Relaxed structures from a DFT study of the reaction GeH3SiH3(g) + H* → SiH3* + GeH4(g) (exchange with a surface group; the molecule's Si atom gives one of its own H atoms to the leaving group, and takes the surface's) at a surface Ge atom next to Si on H-covered Si(001)-2×1

They can include metastable forms, forms that only their symmetry keeps from distorting, and reference structures, such as a clean host or a free molecule. Many lattices were held, and may come from another functional. Learned potentials proposed many of the starting structures, and made any amorphous part.

A slab (1 Ge, 50 H and 112 Si atoms), relaxed in r2SCAN+rVV10 with the first 64 atoms held:
163
Lattice="15.3748 0 0 0 15.3748 0 0 0 27.5" pbc="T T F"
H 1.922 0.789 6
H 5.766 0.789 6
H 9.609 0.789 6
H 13.453 0.789 6
H 1.922 3.055 6
H 5.766 3.055 6
H 9.609 3.055 6
H 13.453 3.055 6
H 1.922 4.633 6
H 5.766 4.633 6
H 9.609 4.633 6
H 13.453 4.633 6
H 1.922 6.899 6
H 5.766 6.899 6
H 9.609 6.899 6
H 13.453 6.899 6
H 1.922 8.476 6
H 5.766 8.476 6
H 9.609 8.476 6
H 13.453 8.476 6
H 1.922 10.742 6
H 5.766 10.742 6
H 9.609 10.742 6
H 13.453 10.742 6
H 1.922 12.32 6
H 5.766 12.32 6
H 9.609 12.32 6
H 13.453 12.32 6
H 1.922 14.586 6
H 5.766 14.586 6
H 9.609 14.586 6
H 13.453 14.586 6
Si 1.922 1.922 6.968
Si 5.766 1.922 6.968
Si 9.609 1.922 6.968
Si 13.453 1.922 6.968
Si 1.922 5.766 6.968
Si 5.766 5.766 6.968
Si 9.609 5.766 6.968
Si 13.453 5.766 6.968
Si 1.922 9.609 6.968
Si 5.766 9.609 6.968
Si 9.609 9.609 6.968
Si 13.453 9.609 6.968
Si 1.922 13.453 6.968
Si 5.766 13.453 6.968
Si 9.609 13.453 6.968
Si 13.453 13.453 6.968
Si 0 1.922 8.327
Si 3.844 1.922 8.327
Si 7.687 1.922 8.327
Si 11.531 1.922 8.327
Si 0 5.766 8.327
Si 3.844 5.766 8.327
Si 7.687 5.766 8.327
Si 11.531 5.766 8.327
Si 0 9.609 8.327
Si 3.844 9.609 8.327
Si 7.687 9.609 8.327
Si 11.531 9.609 8.327
Si 0 13.453 8.327
Si 3.844 13.453 8.327
Si 7.687 13.453 8.327
Si 11.531 13.453 8.327
Si 3.876 0 9.682
Si 7.655 0 9.682
Si 11.564 0 9.682
Si 15.342 0 9.683
Si 3.877 3.844 9.682
Si 7.655 3.844 9.683
Si 11.564 3.843 9.682
Si 15.343 3.843 9.682
Si 3.876 7.687 9.683
Si 7.654 7.687 9.683
Si 11.562 7.687 9.684
Si 15.341 7.687 9.683
Si 3.877 11.531 9.682
Si 7.656 11.531 9.683
Si 11.565 11.532 9.681
Si 15.343 11.531 9.682
Si 1.922 0 10.955
Si 9.61 0 10.954
Si 1.922 3.844 10.955
Si 9.61 3.844 10.955
Si 1.921 7.687 10.955
Si 9.607 7.686 10.958
Si 1.923 11.531 10.955
Si 9.612 11.532 10.953
Si 5.765 0 11.121
Si 13.453 0 11.123
Si 5.765 3.843 11.123
Si 13.453 3.842 11.121
Si 5.766 7.687 11.124
Si 13.451 7.687 11.123
Si 5.765 11.531 11.122
Si 13.454 11.532 11.12
Si 1.921 1.922 12.268
Si 9.609 1.921 12.267
Si 1.921 5.765 12.269
Si 9.607 5.764 12.273
Si 1.922 9.609 12.269
Si 9.61 9.611 12.268
Si 1.922 13.453 12.268
Si 9.61 13.453 12.268
Si 5.764 1.921 12.522
Si 13.452 1.922 12.523
Si 5.763 5.765 12.525
Si 13.452 5.762 12.521
Si 5.764 9.61 12.525
Si 13.452 9.612 12.521
Si 5.764 13.453 12.523
Si 13.452 13.452 12.523
Si 0.109 1.922 13.761
Si 3.733 1.921 13.761
Si 7.797 1.916 13.758
Si 11.421 1.921 13.761
Si 7.794 5.748 13.761
Si 0.107 5.764 13.76
Si 3.732 5.766 13.764
Si 11.423 5.76 13.762
Si 0.108 9.61 13.76
Si 3.733 9.609 13.764
Si 7.798 9.628 13.754
Si 11.423 9.613 13.76
Si 0.109 13.453 13.761
Si 3.733 13.452 13.762
Si 7.796 13.458 13.759
Si 11.421 13.452 13.763
Si 0.717 0 14.979
Si 3.125 0 14.979
Si 8.406 0 14.978
Si 10.813 0 14.979
Si 0.717 3.843 14.979
Si 3.124 3.843 14.98
Si 8.402 3.832 14.98
Si 10.81 3.84 14.982
Si 0.713 7.687 14.977
Si 3.119 7.687 14.98
Ge 8.395 7.69 15.037
Si 10.844 7.687 14.979
Si 0.717 11.531 14.979
Si 3.125 11.531 14.981
Si 8.402 11.541 14.978
Si 10.81 11.532 14.983
H 0.183 -0.001 16.373
H 3.659 0 16.373
H 7.87 0 16.371
H 11.346 0.001 16.373
H 0.183 3.843 16.373
H 3.657 3.841 16.374
H 7.866 3.826 16.373
H 11.344 3.838 16.375
H 0.179 7.686 16.371
H 3.642 7.685 16.378
H 11.389 7.691 16.369
H 0.182 11.531 16.373
H 3.658 11.533 16.375
H 7.864 11.537 16.371
H 11.342 11.528 16.378
Si 7.606 7.725 17.272
H 6.148 8.005 17.298
H 7.862 6.416 17.925
H 8.321 8.787 18.024
